Q: What does PET-OMat-S (machine-learned potential) give for monoclinic Ge11Si in Cm, #8 (remark: without LO-TO splitting)?
A: The ω_max(Γ) is 367 cm-1.

Q: What does PBE give for BaB6 in Pm-3m (remark: without LO-TO splitting)?
A: The ω_max(Γ) is 1095 cm-1.

Task: estimate the PBE result for orthorhombic intermetallic Ag2CuSn in Pmm2, #25 (biaxial ε_∥ = -1%, (001) plane).
Answer: mean atomic volume 17.8 Å³ per atom

Task: estimate the PBE result for tetragonal lithium tin lead iodide Li2SnPbI6 in P4/m, #83.
Answer: mean atomic volume 44.8 Å³ per atom

Q: What does PBE give for TaN in P63mc (remark: doubtful: it includes the strain energy of another functional's geometry)?
A: The ΔH_f is -0.73 eV/atom.
As measured, TaN (phase not stated) has a formation enthalpy of -242.62 kJ/mol, or -1.2573 eV/atom (298 K).

Q: What does PBE give for monoclinic platinum cobalt nickel silicide Pt6CoNiSi8 in Cm, #8 (biaxial ε_∥ = +3%, (001) plane)?
A: The mean atomic volume is 15.1 Å³ per atom.

Task: estimate the r²SCAN result for CuZnH3 in Pm-3m (remark: doubtful: the cell is unstable against strain in DFT).
Answer: elastic constant C11 52.05 GPa, elastic constant C12 89.30 GPa and elastic constant C44 -37.63 GPa

Task: estimate the r2SCAN+D3(BJ)-ATM result for tetragonal indium gallium aluminum nitride InGaAl2N4 in I-4, #82 (-2.4% [100] uniaxial strain).
Answer: theoretical bandgap energy 2.56 eV

Task: estimate the WC result for β′-AgZn.
Answer: DOS within ~0.2 eV of E_F 0.236 states/eV per atom and mean Fermi velocity ⟨v_F⟩ 15.13 10⁵ m/s

Q: What does MEAM (force field) give for B2 AlPd in Pm-3m, #221 (-0.8% [110] uniaxial strain) (remark: without LO-TO splitting)?
A: The ω_max(Γ) is 262 cm-1.

Task: estimate the SevenNet-l3i5 (machine-learned potential) result for rhombohedral Mg6SSe5 in R3, #146.
Answer: VRH shear modulus G 17.68 GPa, Hill-averaged Young's modulus 47.04 GPa, elastic constant C11 71.83 GPa, elastic constant C12 37.23 GPa, elastic constant C13 31.22 GPa and elastic constant C33 74.16 GPa

Task: estimate the SevenNet-l3i5 (machine-learned potential) result for tetragonal tantalum molybdenum titanium carbide Ta2Mo2TiC5 in I4/mmm, #139.
Answer: lowest ω_opt(Γ) (< 0 if imaginary) 70.49 cm-1